First-principles data

Q: What does transition-state theory on r2SCAN+rVV10 give for the reaction WCl5 → WCl4* + Cl* (dissociative adsorption) on clean (110) surface of W (1.13 nm² cell) (remark: this method missed its lab check on barriers; a barrierless path may exist; a lower path may exist)?
A: The log10(k/s⁻¹) from the adsorbed state at 100 °C is 8.3, the log10(k/s⁻¹) from the adsorbed state at 200 °C is 9.2, the log10(k/s⁻¹) from the adsorbed state at 300 °C is 9.8 and the log10(k/s⁻¹) from the adsorbed state at 400 °C is 10.2.